Computed values

M06-2X run on Hg5 Mg3 S5 Te3 (P3m1) finished: calculated bandgap = 2.0 eV
HSE06 run on L12 VRh3, +0.75% strain applied along the [111] axis finished: electronic density of states near the Fermi level (within about 0.2 eV) = 0.387 states/eV per atom, ⟨vF⟩ = 6.472 10⁵ m/s, E(ε) − E(0) = 1.226 meV/atom, tension-positive uniaxial stress = 3.938 GPa
HSE06 run on Al4 As2 P1 Sb1 (P-42m), -1.2% strain applied along the [110] axis finished: calculated bandgap = 1.3 eV
r²SCAN run on S1 Te4 Zn5 (R3m) finished: E_form = -0.6 eV atom⁻¹